First-principles data

We ran DFT-r2SCAN on trigonal Fe7Ni2 (P-3m1, #164) and found that its ρλ product along the least favorable axis is 10.8 ×10⁻¹⁶ Ω m² and its charge-current spin polarization P_j is 80 %.

We ran DFT-r2SCAN on C14 Laves phase CaLi2 (P6_3/mmc, #194) and found that its L* (CIELAB colour) is 96, its CIELAB red-green coordinate a* is 0.00, its b* (CIELAB color) is 3 and its CIE 1976 a,b chroma is 3.

We ran GW (G0W0 from r²SCAN) on trigonal Ba2O3Sr (P-3m1, #164) and found that its calculated energy band gap is 4.33 eV.

When orthorhombic NaO7Rb2U2 (Cmcm, #63) is calculated with r²SCAN+U shifted to the HSE06 gap, the refractive index in the long-wavelength limit is 1.92, the electronic dielectric constant is 3.67, the refractive index n (λ = 589 nm) is 1.97, the optical birefringence (λ → ∞) is 0.034, the Δn(589 nm) is 0.029 and the Abbe value is 25.

When BaPdAuAl2 (P4/nmm) is calculated with DFT-r2SCAN, the average volume of barium atoms by Bader partitioning is 25.1 Å^3, the average volume of palladium atoms by Bader partitioning is 26.9 Å^3, the average volume of gold atoms by Bader partitioning is 35.8 Å^3 and the average volume of aluminum atoms by Bader partitioning is 11.3 Å^3.

When trigonal Al2La3Mg (P-3m1, #164) is calculated with DFT-r2SCAN, the L* (CIELAB colour) is 82, the CIELAB red-green coordinate a* is -2, the b* (CIELAB color) is -3 and the CIE 1976 a,b chroma is 4.

We ran DFT-r2SCAN on trigonal Ba2In6Sn (P-3m1, #164) and found that its calculated energy band gap is 0.00 eV.

We ran DFT-r2SCAN on tetragonal CaGaPt2Zn (I-4m2, #119) and found that its real dielectric function ε_1(633 nm) is -5.7 and its imaginary dielectric function ε_2(633 nm) is 13.

When orthorhombic InMgS4Y (Imma, #74) is calculated with r²SCAN shifted to the HSE06 gap, the calculated offset of the absorption onset above the band gap is 0.13 eV, the direct optical absorption onset E_onset at 10 μm⁻¹ is 3.71 eV, the direct optical absorption coefficient α at λ = 589 nm is 1.7 per μm and the ideal solar cell efficiency η (thickness L = 0.5 μm, direct absorption) is 21.3 %.

We ran r²SCAN+U shifted to the HSE06 gap on orthorhombic Cr2O8SnTe (Cmmm, #65) and found that its n (E ∥ a, λ = 589 nm) is 2.10, its index of refraction along b at a wavelength of 589 nm is 2.03 and its index of refraction along c at a wavelength of 589 nm is 2.18.

When monoclinic GeSe4U (P2/m, #10) is calculated with r²SCAN+rVV10, the hole effective mass along c is 0.61 m_0, the m_h* along b is 2.0 m_0 and the m_h* along a is 9.7 m_0.

When tetragonal HfLa2Mg (P4/mmm, #123) is calculated with DFT-r2SCAN, the interband part of Im ε(ω) at a photon energy of 3 eV is 9.7 and the interband part of Im ε(ω) at a photon energy of 5 eV is 4.5.

We ran DFT-r2SCAN on tetragonal Ag3Ca2Sr (P4/mmm, #123) and found that its DOS(E_F) is 0.78 per eV per atom.

When trigonal Br4Cl3Sc3Se (P3m1, #156) is calculated with r²SCAN+rVV10, the number of electrons in occupied 3d states per Sc atom is 1.6, the number of electrons in occupied 4p states per Se atom is 4.6, the occupied Se 4p band center relative to the valence band maximum is -0.67 eV, the number of electrons in occupied 4p states per Br atom is 5.4, the occupied Br 4p band center relative to the valence band maximum is -1.79 eV and the number of electrons in occupied 3p states per Cl atom is 5.4.

When AgMnF5 (P-1) is calculated with DFT-HSE06, the calculated energy band gap is 0.00 eV.

When orthorhombic Mo3Ta4V (Pmmm, #47) is calculated with DFT-r2SCAN, the bulk modulus B is 212 GPa.

We ran DFT-HSE06 on trigonal BaCl6HgMg (P312, #149) and found that its calculated energy band gap is 4.24 eV.

We ran DFT-r2SCAN on monoclinic La4Mg3Rh2 (P2/m, #10) (remark: metallic, and in good metals electrons carry most of the heat) and found that its K/G is 2.07, its speed of longitudinal sound waves is 3.51 km/s, its shear sound velocity is 1.90 km/s, its Debye sound velocity v_D is 2.12 km/s, its θ_Debye is 208 K and its glass limit of κ_lat is 0.44 W/m·K.

When orthorhombic Bi2CoY5 (Pnma, #62) is calculated with r²SCAN+rVV10, the yttrium 4d density of states at the Fermi energy per eV per yttrium atom is 0.62, the cobalt 3d density of states at the Fermi energy per eV per cobalt atom is 0.17, the bismuth 6s density of states at the Fermi energy per eV per bismuth atom is 0.006 and the bismuth 6p density of states at the Fermi energy per eV per bismuth atom is 0.078.

We ran DFT-r2SCAN on orthorhombic Ge2LaPd (Immm, #71) and found that its volume per atom is 21.0 Å³/atom.

We ran DFT-r2SCAN on hexagonal CCsO5Pu (P6_3/mmc, #194) and found that its in-plane electron effective mass m*_ab is 6.6 m_0.

We ran r²SCAN+U on tetragonal BrCrLi6O5 (I-4m2, #119) and found that its NN Cr–O separation is 1.70 Å, its NN Li–O separation is 1.94 Å and its NN Li–Br separation is 2.98 Å.

We ran DFT-r2SCAN on orthorhombic IrNiSr (Imma, #74) and found that its magnitude of m_s(Ni) with SOC is 0.28 μ_B and its net spin moment μ_S from a spin-orbit calculation is 0.31 μB per formula unit.

We ran DFT-r2SCAN on orthorhombic La2MoO12Te3 (Pnma, #62) and found that its m_e* is 5.60 m_0.

We ran DFT-r2SCAN on monoclinic P4Pd2Sr3 (C2/m, #12) and found that its elastic stiffness C46 is -3.4 GPa.

When monoclinic As2FeNb2Ru (Pm, #6) is calculated with DFT-r2SCAN, the elastic stiffness C46 is 4.8 GPa.

When wurtzite indium(III) antimonide (P6_3mc, #186) is calculated with DFT-HSE06, the calculated energy band gap is 0.37 eV. When InSb (zincblende, F-43m) is measured, the band gap is 0.17 eV (300 K).

When tetragonal Te2Y (P4/nmm, #129) is calculated with r²SCAN+rVV10, the interband part of Im ε(ω) at a photon energy of 0.5 eV is 4.3, the interband part of Im ε(ω) at a photon energy of 0.75 eV is 1.4, the interband part of Im ε(ω) at a photon energy of 1 eV is 1.1, the interband part of Im ε(ω) at a photon energy of 1.25 eV is 1.9, the interband part of Im ε(ω) at a photon energy of 1.5 eV is 3.0 and the interband part of Im ε(ω) at a photon energy of 2 eV is 3.8.

When rhombohedral AuCrO2 (R-3m, #166) is calculated with r²SCAN+U, the Bader partial charge averaged over Au sites is 0.45 e, the Bader partial charge averaged over Cr sites is 1.86 e and the Bader partial charge averaged over O sites is -1.15 e.

When tetragonal ordered Sr4As0.5P2.5 (I-4, #82) is calculated with r²SCAN+rVV10, the E_form is -1.25 eV per atom.

When tetragonal Mg6MnNiO8 (P4/mmm, #123) is calculated with r²SCAN+U shifted to the HSE06 gap, the real part of the refractive index at 589 nm with the electric field perpendicular to c is 1.83 and the index of refraction along c at a wavelength of 589 nm is 1.80.

When tetragonal manganese disilicide (P4/mmm, #123) is calculated with DFT-r2SCAN, the magnetic moment per atom is 0.00 μB per atom.